Computed values

adsorbed N2O on Ir(111) (cyclopentadienyl precoverage 1.9 nm⁻²) (in-plane cell area 1.61 nm²) was studied in rev-vdW-DF2 (remark: the layer rearranges into a lower form than its reference), where its minimum bond length from adsorbed-species nitrogen to surface iridium equals 2.01 Å, its minimum bond length from adsorbed-species oxygen to surface iridium equals 2.06 Å, its d_N–N of the adsorbed species equals 1.22 Å and its N–O bond length in the adsorbate equals 1.36 Å.